Compound	System	Functional	Remark	ΔEf w.r.t. 0.5 SrTiO3 + 0.5 YAlO3 (both perovskite) [meV per formula unit]
perovskite SrTiO3 with 4 Y for Sr and 4 Al for Ti in 8 formula units	one quasi-random cell, stress-free	DFT-PBEsol	not checked against measurements	200.7